Simulation summary

At the PET-OMAD-S (machine-learned potential) level, orthorhombic PdAg$_{4}$ in Immm, no. 71 shows a shear modulus (VRH average) of 41.42 GPa, a Hill-averaged Young's modulus of 112.1 GPa, an ω$_{max}$(Γ) of the simulation cell of 180.3 cm⁻¹, a Poisson's ratio (Voigt–Reuss–Hill average) of 0.353, a longitudinal sound velocity v$_{l}$ (polycrystalline) of 4.055 km s⁻¹ and a shear sound speed (polycrystalline) of 1.935 km s⁻¹.
At the SevenNet-l3i5 (machine-learned potential) level, monoclinic ZrSnS$_{2}$TeSe in Pc, no. 7 (2 + 2 superlattice) shows a shear modulus (VRH average) of 12.08 GPa, a Hill-averaged Young's modulus of 31.70 GPa, a Poisson's ratio (Voigt–Reuss–Hill average) of 0.312, a longitudinal sound velocity v$_{l}$ (polycrystalline) of 3.037 km s⁻¹, a shear sound speed (polycrystalline) of 1.586 km s⁻¹ and a θ$_{D}$^el of 174.6 K.